monoclinic PtNi₃Ge₂Si₂ [Pm, No. 6], +4.5% biaxial strain in the (001) plane by RPBE → electronic DOS in a window of about ±0.2 eV centered on the Fermi energy 0.288 states/eV per atom
trigonal TaWMoS₆ [P3m1, No. 156], -0.75% biaxial strain in the (0001) plane by r²SCAN → electronic DOS in a window of about ±0.2 eV centered on the Fermi energy 0.252 states/eV per atom